DFT results

Sr<sub>2</sub>Ge<sub>3</sub>O<sub>8</sub> (space group C2/m, #12), small hole polaron by r2SCAN => trapping energy E<sub>trap</sub> 0.87 eV, E<sub>t</sub> − E<sub>v</sub> 2.28 eV, lattice deformation energy 1.41 eV
CuP<sub>10</sub> (space group P-1, #2), sulfur-on-phosphorus substitution, Wyck. 2i, x/a = 0.25, y/b = 0.91, z/c = 0.55 by r2SCAN+rVV10 with HSE06 band edges => unpaired-electron count n<sub>unp</sub> at a net charge of +1 0.00, unpaired-electron count n<sub>unp</sub> at a net charge of 0 1, unpaired-electron count n<sub>unp</sub> at a net charge of -1 0.00